Computed values

We ran PBEsol on HSE06 geometries on the Sb-Zn pair (SbSi–ZnSi) in diamond cubic Si (space group #227) (charge 0, spin 1/2, about Cs symmetry, nucleus: Si with 1 Zn at 2.32 Å and 3 Si at 2.33 to 2.34 Å, 4.01 Å from the atom with the most spin) (remark: probably depends on the cell's size) and found that its local spin population from Voronoi analysis is 0.009 electrons.